Computed values

orthorhombic Y2Zr2PbSb (space group No. 74); HSE12s (remark: doubtful); energy of mixing from YZrPb and YZrSb in the P4/nmm structure -4.591 meV/atom